Calculated properties

A (10-11) slab of trigonal RaSb2O6 in P-31m (thickness t = 11.0 Å) was studied in hybrid DFT (HSE06), where its calculated smallest direct gap equals 4.184 eV.
Within DFT-PBEsol, the (010) surface of TlI3 in Pnma (6.2 Å film) is found to have a calculated smallest direct gap of 1.711 eV.
Within hybrid DFT (HSE06), orthorhombic ordered Mg0.2Cd0.2Hg0.6Te in Imm2 is found to have a calculated smallest direct gap of 0.775 eV.
Within HSEsol, the (11-20) surface of CdTiTeO6 in P312 (7.7 Å film) is found to have a calculated smallest direct gap of 3.640 eV.
A (100) slab of orthorhombic AlSiP3 in Pnma (thickness t = 8.8 Å) was studied in PBEsol+D3(BJ) (remark: doubtful: the cells may differ in a second way, such as a distortion that only some of them made, so their differences needn't come from the stated change), where its calculated smallest direct gap equals 0.660 eV.
An isolated sheet of monoclinic SnTiS3Se in Cm (layer count 2) was studied in HSE06+D3(BJ), where its calculated smallest direct gap equals 1.295 eV.
Within DFT-PBEsol, the (010) surface of BaCaC2O6 in P21/m (10.4 Å film) is found to have a calculated smallest direct gap of 4.192 eV.
trigonal Al2GaP3 in P31m was studied in HSEsol, where its calculated smallest direct gap equals 2.659 eV.
The (11-20) surface of Ge6SiC in R3m (3.8 Å film) was studied in HISS, where its calculated smallest direct gap equals 1.282 eV.
Within HSE06+D3(BJ), rhombohedral AlPSe3 in R3 is found to have a calculated smallest direct gap of 1.688 eV and a hole mass (harmonic mean over directions) of 0.534 m_e.
Within hybrid DFT (HSE06), a (10-10) thin film of SnPbS2 (film thickness ~8 Å, {211}-oriented with respect to the parent cubic axes, Zn in place of the outermost Pb) is found to have a calculated smallest direct gap of 0.994 eV.
Within hybrid DFT (HSE06), the (010) surface of InAl2N3 in Cc (4.9 Å film) is found to have a calculated smallest direct gap of 1.970 eV.